Computed values

Compound; Symmetry; Method; Remark; Formation energy from the elements [eV atom⁻¹]
GaNiU; No. 189; GAM; doubtful; -0.6
KLi₂AsI₆; No. 148; LDA; doubtful: it includes the strain energy of another functional's geometry; -1.2
Mo₃Ta₄; No. 139; revTPSS; -; -0.2
Sn3ZnTe4; R-3m; HSE; -; -0.3
ScRe5; C2/m; LDA; doubtful: it includes the strain energy of another functional's geometry; 0.1
Ge₂Bi₂S₅; No. 8; GGA-PBEsol; -; -0.3
CuPtRhTi; No. 47; r²SCAN; -; -0.7
SnInAg₂; No. 11; GGA-PBEsol; -; 0.0
C₈H₈OS₂; No. 2; r2SCAN+rVV10; doubtful: it includes the strain energy of another functional's geometry; -0.1
LiMgPdPb; F-43m; LDA; doubtful: it includes the strain energy of another functional's geometry; -0.5
RhCrZr₂; No. 65; MACE-MPA-0 (machine-learned potential); -; -0.3
SnIn₂Ag₆Sb; No. 187; GGA-PBEsol; -; 0.1
In₂HgCu₂Se₅; No. 8; r²SCAN; -; -0.5
YB₂C₂; No. 127; optB88-vdW; doubtful: it includes the strain energy of another functional's geometry; -0.6
ordered Cs₀.₅Rb₀.₅CuSb₀.₅P₀.₅; No. 164; PET-OMat-S (machine-learned potential); -; -0.1
KLi₂ICl₂; No. 121; LDA; -; -1.9